DFT results

Within optB86b-vdW, PbSn₂Sr₃Ba₃Ge₃ (space group C2) (remark: doubtful: it includes the strain energy of another functional's geometry) is found to have a formation energy referenced to the Amm2 phases of BaSrSnGe and BaSrPbGe of 0.233 meV per atom.